Simulation summary

the reaction SiH(CH3)3* → Si(CH3)3* + H* on Ru(0001) precovered with 11.8 Si per nm², 1.02 nm² cell by optB88-vdW//rev-vdW-DF2 (remark: the same calculation in rev-vdW-DF2 missed its lab check on clean surfaces' barriers; the surface itself rearranges; the layer rearranges into a lower form than its reference; counts from the reactant's rearranged layer) -> barrier height from the adsorbed reactant to the transition state 0.34 eV
the reaction Mo((CH3)3CN)2Cl* → Mo((CH3)3CN)Cl* + (CH3)3CN* on Mo(110) by RPBE//rev-vdW-DF2 (remark: the saddle has no imaginary mode on a rigid slab) -> barrier height from the adsorbed reactant to the transition state 0.57 eV